First-principles data

Q: What does ωB97M-V/SMD//B3LYP-D4 give for the aqueous cleavage of the Si-O bond of SiH2(OH)-OSiH3 (a cluster model of hydrogen silsesquioxane) by water (helped by H3PO4) (explicit solvation by 3 further H2O, 1 mol dm⁻³ etchant, by an associative mechanism) (remark: this method missed its lab check)?
A: The gas-phase electronic contribution to the activation free energy at 25 °C is -3.3 kJ mol⁻¹, the implicit solvation term in ΔG‡ (25 °C) is 33.2 kJ mol⁻¹, the ΔZPE‡ at 25 °C is -6.7 kJ mol⁻¹, the thermal enthalpy term ΔH‡_therm of the Gibbs energy of activation at 25 °C is -3.6 kJ mol⁻¹ and the −TΔS contribution to ΔG‡ at 25 °C is 59.2 kJ mol⁻¹.

Q: What does ωB97M-V//ωB97X-D3(BJ) give for the gas-phase dissociation Si(O)H2⁻ → SiH2 + O⁻ (remark: not checked against measurements)?
A: The energy of dissociation at 0 K is 5.45 eV.